Simulation summary

r2SCAN gives an O vacancy with added 2 H near the interface of SiO2 on 4H-SiC(11-20) (0.6 Å into the amorphous SiO2 from interface 1) (remark: one site in one model; the passivant doesn't stay bonded at the defect; the defect moves or rebonds away from this site; not checked against measurements) a binding energy (positive if bound) relative to 2 separate atoms of interstitial H 2.1 Å into the amorphous SiO2 (Fermi level at the VBM of 4H-SiC) of 1.25 eV.